Task: estimate the HSE06 on r2SCAN geometries result for a Ga atom (bonded to 4 O; 2.43 Å from the defect) at an O vacancy holding one H (charge -1; as H on metal; the missing O was bonded to 3 Ga; nearest metals Ga at 1.9 Å, Ga at 2.4 Å, Ga at 2.5 Å, Ga at 2.7 Å and Zn at 3.4 Å) in amorphous InGaZnO4 quenched at 3 K/ps (remark: such values missed their lab check; a learned potential made the glass; it may ionize in a larger cell; metals trap two of the electrons, and in HSE06 such forms are almost never as stable as charge +1).
Answer: NQCC C_Q for Ga-71 18.7 MHz